Computed values

formula & space group & case & method & remark & result \\
\hline
gold (Au) & Fm-3m & (110) surface plane, 16.0 Å thick slab, relaxed (1×1) surface, cleaved between atomic layers 1.46 Å apart, Au atom 1.26 Å below the topmost atom & r2SCAN meta-GGA & - & out-of-plane displacement Δz from the bulk site (positive outward) 0.08 Å; lateral atomic relaxation from the bulk-truncated position 0.00 Å; q_Bader 0.01 e; nearest-neighbour Au-Au distance 2.822 Å \\
interstitial N in the subsurface of Si-terminated TaSi2(10-12) & - & most favorable subsurface site in the top 2.15 Å for the most weakly adsorbed atom at a coverage of 4.9 N atoms per nm² (5 per supercell), the rest left on the surface & BEEF-vdW on rescaled rev-vdW-DF2 geometries & the same calculation in rev-vdW-DF2 missed its lab check on pure metals & ΔE vs. N(ads) 0.53 eV \\
sapphire (aluminum oxide) & - & point defect Ru_Al, charge 0, spin 1/2, about C3 symmetry, nucleus: O with 4 Al at 1.84 to 1.98 Å, 3.84 Å from the atom with the most spin, mean of 3 alike & HSE06 hybrid DFT & - & ¹⁷O A-tensor eigenvalue of smallest magnitude -0.81 MHz; ¹⁷O principal hyperfine coupling constant (middle by magnitude) -0.84 MHz; largest-magnitude principal value of the ¹⁷O hyperfine tensor -2.05 MHz; core-polarisation term of the isotropic ¹⁷O HFCC 0.16 MHz \\
the reaction CH3CHCH2* → CH3CHCH* + H* on Al-terminated D023-ZrAl3(110) & - & - & harmonic transition-state theory on rev-vdW-DF2 & this method missed its lab check on barriers & log10 of the forward rate coefficient in s⁻¹ at 200 °C 1.4; log10 of the forward rate coefficient in s⁻¹ at 300 °C 3.4; log10 of the forward rate coefficient in s⁻¹ at 400 °C 4.9; 300 °C reverse rate constant per site at unit coverages, log10(k/s⁻¹) 2.8; log10 of the probability of reaction per surface impingement from the gas at 300 °C -6.0 \\